compound  space group  system  functional  remark  result
A15 V3Ge  Pm-3n  -  rMS-RPBEl  -  electronic density of states near the Fermi level (within about 0.4 eV) 1.223 states/eV per atom
Nb5Ru6Pt  No. 71  -  PBEsol  -  electronic density of states near the Fermi level (within about 0.4 eV) 0.756 states/eV per atom; VRH shear modulus G 84.24 GPa; E_Hill 228.2 GPa; ν_H 0.354; longitudinal wave velocity of the polycrystalline aggregate 5.710 km s⁻¹; S-wave velocity of the polycrystalline material 2.711 km s⁻¹
Ba3Mn2CoO9  No. 160  neutral missing O atom (site 2 of 3), calculated in a cell of 30 atoms  PBEsol  -  electronic density of states near the Fermi level (within about 0.4 eV) 0.369 states/eV per atom; spin polarisation near the Fermi level -49.17 %; cell spin magnetic moment 2 μ_B; largest on-site spin moment 2.324 μ_B
BaPdP  P-6m2  neutral Ba interstitial, 24-atom cell  HSE06  doubtful  electronic density of states near the Fermi level (within about 0.4 eV) 0.200 states/eV per atom